NiRh2Al3 [P-3m1, trigonal] | PET-OMat-S (machine-learned potential) | lowest optical-branch frequency at the BZ center (negative for an imaginary mode) 150.2 cm⁻¹
LaCuPdAu [Pmmm, orthorhombic] | TPSS | calculated E_gap 0.00 eV